{"formula": "H_i in a-In2O3", "case": "180-atom model no. 1, E_F = E_CBM, chemical potential from ½H2", "xc": "HISS", "remark": "a learned potential made the glass; the activation energy is too high, to judge by measurements", "formation plus migration energy for long-range diffusion, from the lowest-energy site, charge state +1 [eV]": 0.04}
{"formula": "amorphous InGaZnO4 with 6.9 OH per nm²", "case": "Cl atom (in BCl; bonded to B) of the adsorbed product of the step O-H* + O-BCl2* → (O)2BCl* + HCl (earlier: BCl3 binds at O-H and loses Cl as HCl), coverage 0.86 per nm²", "xc": "PBEsol ΔSCF on r2SCAN+rVV10 geometries", "remark": "its lab check passed, but had no case like this; one small patch, and a learned potential made the glass; the surface is metastable, as it has a lower form; the product may have lower forms", "Cl 2p3/2 BE (vs. E_vac of the adsorbate-free surface, one-point calibration to experiment) [eV]": 203.99}
{"formula": "the gas-phase protolysis InF3 + (CH3)2NNH2 → In(CH3N(CH3)NH)F2 + HF", "xc": "collision-limit rate theory on ωB97M-V//ωB97X-D3(BJ)", "remark": "this method missed its lab check on rates; no saddle was found, and the real rate may be far lower; the pair may be trapped as a complex", "upper limit to log10 of the reaction efficiency k/k_coll at 100 °C (high-pressure limit)": -2.9, "upper limit to log10 of the reaction efficiency k/k_coll at 200 °C (high-pressure limit)": -2.6, "upper limit to log10 of the reaction efficiency k/k_coll at 300 °C (high-pressure limit)": -2.3, "upper limit to log10 of the reaction efficiency k/k_coll at 400 °C (high-pressure limit)": -2.2}
{"formula": "sinoite (Si2N2O)", "case": "nickel atom occupying a silicon lattice site (Ni(Si)), spin state with total moment 4 μB for defect charge 0 and 3 μB for defect charge -1", "xc": "HSE06 hybrid DFT", "remark": "the spin is unsure; such values missed their lab check", "relaxation energy in charge state 0, from the equilibrium geometry of charge state -1 [eV]": 0.69, "Huang–Rhys factor in charge state 0, starting from the geometry of charge state -1": 9.8, "effective vibrational quantum ħΩ at charge 0 along the generalized coordinate Q between charge states 0 and -1 [meV]": 56, "relaxation energy in charge state -1, from the equilibrium geometry of charge state 0 [eV]": 0.81, "Huang–Rhys factor in charge state -1, starting from the geometry of charge state 0": 11, "effective vibrational quantum ħΩ at charge -1 along the generalized coordinate Q between charge states 0 and -1 [meV]": 64}
{"formula": "GaN (P63mc) with Ti on 2.78% of the Ga sites (1.2×10²¹ cm⁻³)", "case": "periodic array of neutral dopants, at the undoped r2SCAN lattice, site symmetry m, no spin-orbit coupling", "xc": "TASK on r2SCAN geometries", "remark": "the same calculation in HSE06 missed its lab check; another form is close in energy, and other methods may prefer it; dopant states pin the Fermi level, so the carrier count is an estimate", "Fermi energy referenced to the VBM [eV]": 3.376, "blue shift of the absorption edge [eV]": 0.417}
{"formula": "Mo(CO)6(ads) → Mo(CO)5(ads) + CO(ads) on Si-terminated MoSi2(112) (tetragonal phase) precovered with 19.4×10¹⁴ Mo atoms/cm²", "case": "slab cell with a surface area of 1.65 nm²", "xc": "RPBE//rev-vdW-DF2", "remark": "only an estimate, as no saddle converged", "transition-state energy referenced to the vapour-phase reactant [eV]": -2.31}
{"formula": "pristine Co(0001)", "case": "N atom (bonded to 2 N, and to Co of the surface) of intact adsorbed benzotriazole, 1.19 nm⁻² coverage", "xc": "RPBE ΔSCF on r2SCAN+rVV10 geometries", "remark": "not checked against measurements", "core-level N 1s binding-energy shift (relative to N bonded to 2 N in gaseous benzotriazole, after adding the adsorbate-free surface's work function) [eV]": -1.78}
{"formula": "Si-Si bond cleavage in SiH(SiH3)2-SiH3 (a cluster model of silicon) by HF in aqueous solution", "case": "associative alternative to the lowest reaction path identified, at 1 M etchant with 6 more explicit waters", "xc": "ωB97M-V/SMD//B3LYP-D4", "remark": "this method missed its lab check", "Δ‡G at 25 °C (greatest increase from the reactants or any preceding local minimum) [kJ mol⁻¹]": 119.0}
{"formula": "As_2O≡Ga• defect near the interface of Al2O3 on cation-ended In0.5Ga0.5As(001)", "case": "0.5 Å into the In0.5Ga0.5As from interface 1, the upper cation-terminated (001) face of In0.5Ga0.5As against Al2O3, total charge 0, reaction: among the atoms of Ga• + NH3, a step that breaks N-H and forms Ga-H and Al-O", "xc": "HSE06 hybrid DFT", "remark": "one path at one site in one model; an end point may not be fully relaxed; the path dips below its end; the products have a lower arrangement; not checked against measurements", "final-state energy relative to the isolated neutral dangling bond and gas-phase NH3 [eV]": 1.25}
{"formula": "SiH3 adsorbed on the Si-terminated CoSi2(111) surface pre-covered by 9.0 Cl nm⁻²", "case": "slab cell with a surface area of 1.12 nm²", "xc": "optB88-vdW//rev-vdW-DF2", "remark": "the same calculation in rev-vdW-DF2 missed its lab check on clean surfaces; the layer rearranges into a higher form than its reference, and a lower one may exist; may include a further rebuilding of the surface", "formation energy w.r.t. SiH4(g) + H2(g) [eV]": 0.67, "adsorption energy relative to that on the clean surface (positive = destabilized) [eV]": 1.48}
{"formula": "interphase-boundary diffusion of C along coincidence-matched Cu(111)/O-terminated α-quartz SiO2(0001)", "case": "4:1 heterointerface supercell, azimuthal angle 0°, misfit strain of 2.8% and 2.8% accommodated in SiO2", "xc": "DFT (PBEsol)", "remark": "the same calculation in r2SCAN missed its lab check; an idealized interface", "Q ∥ [-101] (incl. any defect formation) [eV]": 1.01, "Q ∥ [1-21] (incl. any defect formation) [eV]": 1.01, "minimum activation energy over directions, referenced to bulk diffusion [eV]": -0.19, "lowest grain-boundary diffusion activation energy relative to bulk, including the segregation energy [eV]": -1.13}
{"formula": "hydroxylated m-HfO2(-111) with 2.3 terminal and 2.3 bridging OH groups per nm²", "case": "band of the symmetric stretch of H bonded to Hf and Si (mixed with the antisymmetric stretch of H bonded to Hf and Si; 2 modes per cell) at the reacting site after the step O-H* + SiH3(NSi2H6) → O-SiH3* + disilazane, 1.3 nm² per periodic cell", "xc": "r2SCAN+rVV10", "remark": "such values missed their lab check in r2SCAN+rVV10; the product may have lower forms", "harmonic frequency ω of the band's lowest-frequency mode [1/cm]": 1324, "maximum harmonic wavenumber among the band's modes [1/cm]": 1352}
{"formula": "the reaction SiHCl3* → SiCl3* + H* on Si-terminated Mo3Si(110) precovered with 8.9 Cl per nm²", "case": "1.35 nm² cell", "xc": "RPBE//rev-vdW-DF2", "remark": "the layer rearranges into a higher form than its reference, and a lower one may exist; DFT didn't follow the whole path", "transition-state energy referenced to the vapour-phase reactant [eV]": 4.43}
{"formula": "α-cristobalite SiO2(101) at a hydroxyl coverage of 4.9 nm⁻² (one OH per silanol Si)", "case": "reaction O-H* + SiCl4 + NH3 → O-SiCl3* + NH3·HCl (first ligand exchange), A_cell = 1.63 nm²", "xc": "HSE06-D3(BJ)//r2SCAN+rVV10", "remark": "r2SCAN+rVV10 missed its lab check on barriers", "intrinsic activation energy (adsorbed state to transition state) [eV]": 0.40, "E_TS relative to the separated reactants [eV]": -0.87, "backward activation energy from the adsorbed product complex [eV]": 1.35}
{"formula": "adsorbate-free β-Ga2O3(010)", "case": "surface Ga atom (bonded to 5 O; 1.7 Å below the adsorbate-free surface's top heavy atom) beside reacted HCl (split into Cl (on Ga) and H (on O)), 0.73 nm⁻² coverage", "xc": "r2SCAN ΔSCF on r2SCAN+rVV10 geometries", "remark": "its lab check passed, but had no case like this; the surface is metastable, as it has a lower form; its calibration, in a metal, may not carry over; other products may be lower", "Ga 2p3/2 BE (vs. E_vac of the adsorbate-free surface, one-point calibration to experiment) [eV]": 1123.19}
{"formula": "polar orthorhombic Pca21 phase of Hf0.5Zr0.5O2 codoped with nitrogen on 3.12% and fluorine on 3.12% of the anion sites", "case": "fully relaxed, one Hf16Zr16O60N2F2 SQS, lowest unconstrained polarization switching pathway found for 32 f.u.", "xc": "r2SCAN+rVV10", "remark": "not checked against measurements", "transition-state energy for polarization switching, relative to the initial polar state [meV per formula unit]": 58.3}